| Compound | Symmetry | Case | Functional | Remark | Result |
|---|---|---|---|---|---|
| ordered In0.625Sc0.375N | No. 111 | - | PBEsol | - | volume 15.0 Å3/atom |
| Al2NP | No. 115 | - | PBE+D3(BJ) | doubtful: it includes the strain energy of another functional's geometry | formation energy from the elements -0.76 eV atom⁻¹ |
| HfNbTi2O8 | No. 47 | - | MACE-MPA-0 (machine-learned potential) | - | volume 11.7 Å3/atom |
| In3Ga2AlN6 | No. 8 | - | rev-vdW-DF2 | - | calculated E_g (direct) 0.496 eV |
| NaGaTe2 | No. 140 | - | MACE-MPA-0 (machine-learned potential) | - | formation energy from the elements -0.62 eV atom⁻¹ |
| Zr2N | No. 136 | +1.2% axial strain in the [001] direction | r2SCAN | - | length of lattice vector a 5.401 angstrom; lattice parameter c 3.344 angstrom; volumetric mass density 6.689 g/cm3; avg. NN distance r_NN 2.263 angstrom; shortest N–neighbor distance in the first coordination shell 2.263 angstrom; first-shell N bond distance (max.) 2.284 angstrom |
| WSSe | No. 187 | under 1.5 GPa pressure | PBE+D3(BJ) | - | length of lattice vector a 3.200 angstrom; lattice parameter c 24.53 angstrom; volumetric mass density 9.003 g/cm3; avg. NN distance r_NN 2.456 angstrom; shortest Se–neighbor distance in the first coordination shell 2.518 angstrom; first-shell Se bond distance (max.) 2.524 angstrom |
| ordered AlP0.5As0.5 | No. 160 | - | LDA | - | effective mass of electrons 0.32 m₀ |
| ordered Al0.5Ga0.5As | No. 6 | - | PBEsol | - | volume 23.0 Å3/atom |
| Pb3Si | No. 156 | - | PBE | - | volumetric mass density 7.303 g/cm3; avg. NN distance r_NN 2.803 angstrom; length of lattice vector a 4.599 angstrom; lattice parameter c 8.067 angstrom; mean Pb-site bond distance (CN = 4) 2.943 angstrom |
| Ta3WC4 | No. 166 | under 20 GPa pressure | PBE | - | average DOS within approximately ±0.2 eV of the Fermi level 0.317 states/eV per atom |
| Y2Ga3N5 | No. 166 | - | LDA | - | harmonic mean of the directional hole effective masses 0.665 m₀ |